Simulation summary

According to LDA, Ge2HfSiO6 (I4mm) (under an applied pressure of 6 GPa) has an electron effective mass m* of 0.37 m₀.
According to LDA, In6WO12 (R-3) (+4.5% biaxial strain in the (0001) plane, other dimensions held) has an electron effective mass m* of 0.21 m₀.
According to LDA, Sc2GeSnO7 (Cm) has an electron effective mass m* of 0.51 m₀.
According to PBEsol, Lu2InGaO6 (P-6m2) has an electron effective mass m* of 0.34 m₀.
According to r²SCAN, a 2D slab of Ga4SeS3 (uniaxial strain of +1.6% in the sheet plane, transverse to the shortest primitive vector, no Poisson relaxation) has an electron effective mass m* of 0.21 m₀.
According to PBEsol, Y2In3BN6 (Cm) has an electron effective mass m* of 0.22 m₀.
According to r2SCAN+rVV10, Pb2ZrTiO6 (P4/mmm) (remark: doubtful) has an electron effective mass m* of 0.80 m₀.
According to PBEsol, Ca3P2 (P-3m1) (uniaxially strained by +2% along [11-20], zero transverse strain) has an electron effective mass m* of 0.59 m₀.
At the mBJ level, Mg3In2GeO8 (Cm) shows an electron effective mass m* of 0.41 m₀.
At the AM05 level, InAlBN3 (P3m1) shows an electron effective mass m* of 0.26 m₀.
At the PBEsol level, AgCu2Cl3 (I-4m2) (remark: doubtful: the gap is so narrow that the bands may be inverted) shows an electron effective mass m* of 0.16 m₀.
According to PBE, GeSi4 (R3m) (-0.75% biaxial strain in the (0001) plane) has an electron effective mass m* of 0.26 m₀.
According to LDA, In2AlP2As (P3m1) (biaxially strained by -1.5% in the (0001) plane) has an electron effective mass m* of 0.07 m₀.
According to rev-vdW-DF2, YScGa4N6 (Cm) ((001) plane strained biaxially by +2.4%, remaining dimensions unchanged) has an electron effective mass m* of 0.39 m₀.
At the rev-vdW-DF2 level, CO2 (P6222) shows an electron effective mass m* of 1.21 m₀.
According to PBE, PbZnS2 (P63mc) (on the lattice of PbZnSe2) has an electron effective mass m* of 0.38 m₀.
At the PBE level, Pb2ZrSnO6 (P4mm) shows an electron effective mass m* of 0.44 m₀.
According to r2SCAN+D3(BJ), SnBr4 (P21/c) (at 2 GPa) has an electron effective mass m* of 0.57 m₀.
At the PBE level, cubic AlSb (constrained to the GaSb lattice) (remark: doubtful) shows an electron effective mass m* of 0.17 m₀. As measured, unstrained AlSb (F-43m) has an electron mass of 0.39 m_e (300 K).
At the PBE+D3(BJ) level, defect chalcopyrite HgGa2Se4 shows an electron effective mass m* of 0.11 m₀.
According to PBEsol, BaSrHf2O6 (Pmm2) (at 3 GPa) has an electron effective mass m* of 0.45 m₀.
At the GLLB-SC level, Ge3SiO8 (C2/m) (uniaxially strained by -2.4% along [001], zero transverse strain) shows an electron effective mass m* of 0.35 m₀.
According to PBE, 14H-SiC (biaxially strained by +0.75% in the (10-10) plane) has an electron effective mass m* of 0.47 m₀. In the lab, unstrained SiC (phase not stated) shows an electron mass of 0.6 m_e (mean value).
At the PBE level, HfZrTi2O8 (Pm) shows an electron effective mass m* of 1.63 m₀.
At the PBE level, Lu2TaNbO8 (P2) (+2.4% biaxial strain in the (010) plane) shows an electron effective mass m* of 4.34 m₀.
According to PBE, SnGe2SiO8 (C2) has an electron effective mass m* of 0.57 m₀.
At the PBEsol level, GeSi9 (I-4m2) (uniaxially strained by +1.6% along [100], zero transverse strain) shows an electron effective mass m* of 0.27 m₀.
According to PBE, 2H-AgGaO2 (P63/mmc) (biaxially strained by -3.6% in the (0001) plane) has an electron effective mass m* of 0.30 m₀.
According to BLYP, Ca2TiSnO6 (P4/mmm) (remark: doubtful) has an electron effective mass m* of 1.61 m₀.
According to PBE, CaCdCo4O8 (F-43m) has an electron effective mass m* of 0.92 m₀.
According to LAK, LiAgCS3 (Cc) has an electron effective mass m* of 1.97 m₀.
According to PBE+D3, GeSiC2 (P-4m2) has an electron effective mass m* of 0.29 m₀.